DFT results

At the rev-vdW-DF2 level, Ge2Bi2STe4 (space group R3m, rhombohedral) shows a volume of 30.1 Å³ per atom.

According to GFN1-xTB (tight binding), Ti4CN3 (space group Pm-3m, cubic) (at a pressure of 7.5 GPa) has a volume of 9.1 Å³ per atom.